DFT results

| formula | space group | case | functional | remark | result |
|---|---|---|---|---|---|
| sinoite (Si2N2O) | - | (Al_Si–V_O) defect complex, charge 0, spin 1/2, about C1 symmetry, nucleus: Si with 1 O at 1.62 Å and 3 N at 1.72 to 1.74 Å, 3.02 Å from the atom with the most spin | HSE06 | this charge is never the stable one | local spin population from Voronoi analysis 0.006 electrons; PAW-sphere s spin population of the atom 0.001 electrons; p contribution to the site's PAW-sphere spin magnetisation 0.003 electrons; atomic d spin population ρd (PAW sphere) 0.001 electrons |
| 4H-SiC | P63mc | Zn on Si's site, 4H polytype, charge +1, spin 3/2, on the hexagonal site of Si, about C3v symmetry, nucleus: Si with 4 C at 1.87 to 1.89 Å, 1.87 Å from the atom with the most spin, mean of 6 alike | r2SCAN on HSE06 geometries | - | local spin population from Voronoi analysis 0.006 electrons |
| alpha-quartz SiO2 | - | Al_Si, charge 0, spin 1/2, about C1 symmetry, nucleus: Si with 4 O at 1.60 to 1.62 Å, 3.99 Å from the atom with the most spin | r2SCAN on HSE06 geometries | HSE06, which gave the structure, may spread the hole too far | local spin population from Voronoi analysis -0.002 electrons |
| monoclinic HfO2 | - | Fe_i, charge +3, spin 3/2, about Ci symmetry, nucleus: O with 3 Hf at 2.07 to 2.08 Å, 3.63 Å from the atom with the most spin, mean of 2 alike | r2SCAN on HSE06 geometries | - | local spin population from Voronoi analysis 0.005 electrons |
| rutile SnO2 | P42/mnm, No. 136 | (Al_Sn–V_O) defect complex, charge +2, spin 1/2, about Cs symmetry, nucleus: Sn with 6 O at 2.02 to 2.26 Å, 2.26 Å from the atom with the most spin | HSE06 | - | local spin population from Voronoi analysis -0.005 electrons; PAW-sphere s spin population of the atom -0.002 electrons; p contribution to the site's PAW-sphere spin magnetisation -0.005 electrons; atomic d spin population ρd (PAW sphere) -0.002 electrons |
| beta-Si3N4 | P63/m, No. 176 | N_Si, charge 0, spin 1/2, about C1 symmetry, nucleus: Si with 4 N at 1.72 to 1.79 Å, 2.76 Å from the atom with the most spin | HSE06 | - | local spin population from Voronoi analysis 0.009 electrons; PAW-sphere s spin population of the atom 0.001 electrons; p contribution to the site's PAW-sphere spin magnetisation 0.002 electrons; atomic d spin population ρd (PAW sphere) 0.003 electrons |
| diamond cubic Si | Fd-3m, No. 227 | Sc_Si, charge 0, spin 1/2, about Cs symmetry, nucleus: Si with 3 Si at 2.32 Å and 1 Sc at 2.67 Å, with the most spin | HSE06 | sensitive to the k-mesh | local spin population from Voronoi analysis 0.397 electrons; PAW-sphere s spin population of the atom 0.012 electrons; p contribution to the site's PAW-sphere spin magnetisation 0.157 electrons; atomic d spin population ρd (PAW sphere) 0.002 electrons |
| wurtzite GaN | P63mc, No. 186 | Pt_Ga, charge 0, spin 3/2, about C3v symmetry, nucleus: Ga with 4 N at 1.93 to 1.95 Å, 3.2 Å from the atom with the most spin, mean of 3 alike | r2SCAN on HSE06 geometries | - | local spin population from Voronoi analysis 0.007 electrons |
| HfSiO4 | I41/amd, No. 141 | (V_O–V_Si) defect complex, charge -3, spin 1/2, about Cs symmetry, nucleus: Si with 4 O at 1.63 Å, 2.93 Å from the atom with the most spin | PBEsol on HSE06 geometries | - | local spin population from Voronoi analysis 0.010 electrons |
| alpha-Ge | - | (V_Ge–V_Ge) defect complex, at the measured lattice, charge -3, spin 1/2, about C1 symmetry, nucleus: Ge with 4 Ge at 2.46 to 2.52 Å, 5.63 Å from the atom with the most spin | DD-PBE0 on HSE06 geometries | probably depends on the cell's size; sensitive to the k-mesh | local spin population from Voronoi analysis 0.028 electrons |
| cubic InP | F-43m, No. 216 | V_In, charge -1, spin 1, about C2v symmetry, nucleus: P with 4 In at 2.56 to 2.57 Å, 4.08 Å from the atom with the most spin, mean of 2 alike | HSE06 | a lower, rearranged state exists; the ground state is unsure | local spin population from Voronoi analysis 0.039 electrons; PAW-sphere s spin population of the atom 0.002 electrons; p contribution to the site's PAW-sphere spin magnetisation 0.023 electrons |
| zinc-blende SiGe | - | C_i, an ordered alloy, charge -1, spin 1/2, about Cs symmetry, nucleus: Ge with 1 C at 1.88 Å and 2 Si at 2.32 Å, with the most spin | r2SCAN on HSE06 geometries | - | local spin population from Voronoi analysis 0.415 electrons |
| cubic GaAs | - | F_As, charge +1, spin 1/2, about Cs symmetry, nucleus: Ga with 4 As at 2.45 to 2.46 Å, 4.04 Å from the atom with the most spin, mean of 2 alike | DD-PBE0 on HSE06 geometries | this charge is never the stable one | local spin population from Voronoi analysis 0.022 electrons |
| baddeleyite (ZrO2) | - | Cl_O, charge 0, spin 1/2, on the O site with 3 Zr at a mean 2.09 Å, about C1 symmetry, nucleus: Zr with 7 O at 2.06 to 2.30 Å, 3.3 Å from the atom with the most spin | PBEsol on HSE06 geometries | - | local spin population from Voronoi analysis 0.028 electrons |
| InGaZnO4 | P2/m | vacancy of Zn next to interstitial H, Ga and Zn ordered in rows, charge 0, spin 1/2, about C1 symmetry, nucleus: Ga with 4 O at 1.82 to 1.88 Å, 2.69 Å from the atom with the most spin | HSE06 | this charge is never the stable one | local spin population from Voronoi analysis -0.003 electrons; PAW-sphere s spin population of the atom -0.002 electrons; p contribution to the site's PAW-sphere spin magnetisation -0.004 electrons; atomic d spin population ρd (PAW sphere) 0.001 electrons |